Calculated properties

We ran PET-OMat-S (machine-learned potential) on SbGa<sub>2</sub>N<sub>3</sub> (space group P3m1) and found that its V/N is 14 Å^3/atom. We ran r²SCAN+rVV10 on Ta2ReMoP4 (space group Pmm2) and found that its computed energy band gap is 0.0 eV. We ran r²SCAN on B<sub>6</sub>N<sub>5</sub>As (space group Cm) and found that its V/N is 7 Å^3/atom. We ran mBJ on t-HfO<sub>2</sub> (-3.6% biaxial strain in the (001) plane) and found that its computed minimum direct band gap is 6.462 eV. As measured, unstrained HfO2 (phase not stated) has a smallest direct gap of 5.9 eV. We ran SevenNet-0 (machine-learned potential) on BaSrRu<sub>2</sub>O<sub>6</sub> (barium strontium ruthenium oxide) (space group Imm2) (+3% uniaxial strain along [010]) and found that its energy relative to the unstrained structure is 3.929 meV/atom and its tension-positive uniaxial stress is 3.130 GPa. When Zr<sub>10</sub>SiAsSb<sub>6</sub> (space group P-31m) (+2% uniaxial strain along [0001]) is calculated with LDA, the mean ε<sub>trans</sub> is -0.469 %. When Zr<sub>2</sub>CS MAX phase is calculated with LDA (VWN), the DOS within ~0.2 eV of E<sub>F</sub> is 0.213 states/eV per atom. When FeCuMn<sub>4</sub>O<sub>8</sub> (iron copper manganese oxide) (space group F-43m) is calculated with MACE-MPA-0 (machine-learned potential), the V/N is 11 Å^3/atom. When rock-salt LaP (+1.2% biaxial strain in the (001) plane) is calculated with PBE0 (remark: doubtful: the step to a band edge, which was taken from another method's bands, may not hold here), the computed energy band gap is 0.8 eV. When K5NBr2 (space group P4/mmm) is calculated with PBE+D3, the computed energy band gap is 0.0 eV. We ran GW (G0W0 from PBE) on BaCaOSe (space group P4/mmm) (at 4.5 GPa) and found that its computed energy band gap is 2.7 eV. When HfMoN<sub>2</sub> (hafnium molybdenum nitride) (space group P-6m2) is calculated with GGA-PBE, the DOS within ~0.2 eV of E<sub>F</sub> is 0.639 states/eV per atom. We ran HSE06@PBE on KBaZrNbO<sub>6</sub> (space group F-43m) (+1.6% biaxial strain in the (001) plane, other dimensions held) and found that its computed minimum direct band gap is 4.118 eV. We ran GGA-PBE on CaGeS<sub>2</sub> (space group R-3m) and found that its enthalpy of formation is -1.1 eV per atom. When BiPO4 (space group Cmcm) (+2.25% biaxial strain in the (010) plane, other dimensions held) is calculated with GGA-PBEsol, the energy relative to the unstrained structure is 8.234 meV/atom and the average in-plane stress (tensile positive) is 4.338 GPa. We ran PBE+D3(BJ) on Mo<sub>4</sub>S<sub>4</sub>SeTe<sub>3</sub> (space group Cm) and found that its smallest first-neighbour distance of tellurium is 2.687 angstrom and its first-shell Te bond distance (max.) is 2.714 angstrom. We ran SevenNet-l3i5 (machine-learned potential) on Ge2HfZrO6 (space group P4/mmm) and found that its V/N is 14 Å^3/atom. We ran r²SCAN+rVV10 on paraelectric SbSI (space group Pnma) (+1.2% uniaxial strain along [010]) (remark: doubtful) and found that its m<sub>h</sub>* (harmonic average over directions) is 0.561 mₑ. We ran HSE06@PBE on Si<sub>3</sub>Sn (space group P-4m2) and found that its computed energy band gap is 0.8 eV. When tetragonal WSi<sub>2</sub> (space group I4/mmm) (-1.5% biaxial strain in the (100) plane) is calculated with GGA-PBEsol, the lattice parameter c is 7.697 angstrom, the ρ<sub>calc</sub> is 10.17 g cm⁻³, the average nearest-neighbor distance is 2.559 angstrom, the smallest first-neighbour distance of tungsten is 2.572 angstrom, the first-shell W bond distance (max.) is 2.592 angstrom and the (100) out-of-plane strain is 0.797 %. In experiments on unstrained WSi2 (tetragonal, I4/mmm), a = 3.21, c = 7.829 Å and the density is 9.87 g/cm³ (theoretical density). When PbGe<sub>5</sub>C<sub>2</sub> (space group P3m1) is calculated with rev-vdW-DF2, the ρ<sub>calc</sub> is 6.863 g cm⁻³, the average nearest-neighbor distance is 2.254 angstrom, the lattice parameter a is 3.310 angstrom, the lattice parameter c is 15.16 angstrom and the mean first-shell distance at the Pb site is 2.989 angstrom. We ran MACE-MPA-0 (machine-learned potential) on Sr<sub>2</sub>BiNbO<sub>6</sub> (strontium bismuth niobium oxide) (space group P4/mmm) and found that its V/N is 16 Å^3/atom. When Hf<sub>2</sub>ZrTiS<sub>2</sub>Se<sub>6</sub> (space group Cm) (+1.5% biaxial strain in the (100) plane) is calculated with r²SCAN+D3(BJ), the lattice parameter a is 25.04 angstrom, the lattice parameter b is 3.732 angstrom, the lattice parameter c is 6.459 angstrom, the ρ<sub>calc</sub> is 5.887 g cm⁻³, the average nearest-neighbor distance is 2.593 angstrom and the smallest first-neighbour distance of hafnium is 2.546 angstrom. When a 2D sheet of LaBr<sub>2</sub> (lanthanum bromide) (+4% biaxial strain in its plane) is calculated with r²SCAN+D3(BJ), the electron work function is 3.9 eV.